At the DFT-r2SCAN level, NbB3 (P6/mmm) shows a mean atomic volume of 9.8 Å³/atom.

At the a learned potential, harmonic, on a structure that the potential relaxed and DFT didn't level, Na3YCu2Se4 (P21/m) shows a lowest zone-center optical phonon frequency (MLIP, imaginary shown as negative) of 39 cm⁻¹, a MLIP highest zone-center phonon frequency without the non-analytical correction of 254 cm⁻¹, a lowest cell-doubling zone-boundary phonon frequency (MLIP, imaginary modes shown as negative) of 23 cm⁻¹, a most negative phonon frequency (MLIP, 0 if no imaginary modes) of 0 cm⁻¹, a MLIP maximum phonon frequency of 267 cm⁻¹ and an average phonon frequency from a machine-learning interatomic potential of 137 cm⁻¹.

According to r2SCAN+rVV10, BaSc2ZrTe6 (P312) has a mean atomic volume of 36.8 Å³/atom.

Experimentally, PtAl (P213) has a density of 12.8 g/cm³ (X-ray). According to DFT-r2SCAN, B2 PtAl (Pm-3m) (spin-paired calculation) has a crystal density of 12.79 g cm⁻³, an E_coh of 5.62 eV per atom and an electronic density of states at the Fermi level N(EF) of 0.31 per eV per atom.

At the PBE+U level, VO (Fm-3m) shows a largest atomic magnetic moment of 2.19 Bohr magnetons, a net magnetization of 0.00 T and an energy advantage of parallel spin alignment over the best alternative arrangement of -280 meV per magnetic atom.

At the HSE06 with spin-orbit coupling level, Cs2LiYSb2 (P42/nmc) shows a HSE06 band gap including spin–orbit coupling of 1.95 eV and an E_inv (HSE06, negative for inverted bands) of 2.04 eV.

According to DFT-r2SCAN, CrMoN3 (P4/nmm) has a mean atomic volume of 11.3 Å³/atom.

At the DFT-r2SCAN level, VFe3 (P4/mmm) shows a crystal density of 7.50 g cm⁻³, an energy relative to competing phases of 11 meV/atom, an E_coh of 4.76 eV per atom and an electronic density of states at the Fermi level N(EF) of 0.43 per eV per atom.

According to DFT-HSE06, Li2MgSi (F-43m) has a calculated minimum direct band gap of 2.61 eV, a crystal density of 1.73 g cm⁻³ and an energy relative to competing phases of 9 meV/atom.

When LiNbO3 (R3c) is measured, the optical gap is 3.9 eV (single crystal). According to DFT-PBE, ferroelectric LiNbO3 has a calculated Eg of 3.53 eV.

According to DFT-r2SCAN, YRh3Ga2 (Imma) has a net magnetization of 0.00 μ_B/atom.

According to DFT-r2SCAN, CoNi4As2 (Pnnm) has a calculated Eg of 0.00 eV.